First-principles data

We ran DFT (r2SCAN) on Ba2Au6GaGe in Immm and found that its resistivity times mean free path along worst axis is 21.9 ×10⁻¹⁶ Ω m².
When Os4Al13 in C2/m is calculated with DFT (r2SCAN), the resistivity times mean free path along worst axis is 58.6 ×10⁻¹⁶ Ω m².